DFT results

Pb substituting for Ag in Ag3VS3Se [R3m] (1 in 12) was studied in r2SCAN, where its computed gap between filled and empty levels equals 0.213 eV.
Within LDA, the (11-20) facet of ordered In0.8Ga0.2As0.6Sb0.4 [R3m] (8.7 Å thick layer) is found to have an ionization energy of 4.87 eV.